DFT results

Calculations on an isolated 0.71 nm thick (0001) slab of tungsten monocarbide (space group P-6m2) (thickness 5 atomic layers, two W-terminated surfaces, plus an ordered top-side N adlayer, areal density 6.8 at./nm²) with RPBE on rescaled r2SCAN geometries (remark: not checked against measurements) yield an adsorption energy per N atom relative to ½ N$_2$ (negative = bound, no ZPE) of -1.51 eV.